First-principles data

According to PET-MAD-S 1.6 (machine-learned potential), a neutral Se vacancy in Li2Mg3As2Se (P4/mmm) (32-atom cell, from the pure elements) has a defect formation energy of 3.97 eV.
At the PBE+rVV10L level, the (110) facet of Pd (palladium) (thickness t = 5.5 Å) (remark: doubtful: the average over energy may be far from the value at the Fermi level itself, and can even change the other way) shows an electronic DOS in a window of about ±0.2 eV centered on the Fermi energy of 2.301 states/eV per atom.